Computed values

According to r2SCAN+rVV10, La6SiSb2Te3 [C2/m] has a states at Fermi level with spin-orbit coupling of 0.39 per eV per atom.

At the r²SCAN level, Sn3Rh9Y3As2 [P-62m] shows a states at Fermi level with spin-orbit coupling of 0.40 per eV per atom.

At the r²SCAN level, IrNiCaGe2 [I-4m2] shows a states at Fermi level with spin-orbit coupling of 0.43 per eV per atom.

According to r²SCAN, Rh2NiTe4 [Fd-3m] has a states at Fermi level with spin-orbit coupling of 0.38 per eV per atom.

At the r2SCAN+rVV10 level, PtCo5Se12 [C2/m] shows a states at Fermi level with spin-orbit coupling of 0.56 per eV per atom.

According to r²SCAN, Hf4Ni3As8 [P-4m2] has a states at Fermi level with spin-orbit coupling of 0.27 per eV per atom.

At the r²SCAN level, In3Hf4Sc2N3 [C2/c] shows a states at Fermi level with spin-orbit coupling of 0.26 per eV per atom.

According to r²SCAN, Ta6VAl [Pm-3] has a states at Fermi level with spin-orbit coupling of 0.88 per eV per atom and a cohesive energy with spin-orbit coupling of 6.75 eV/atom.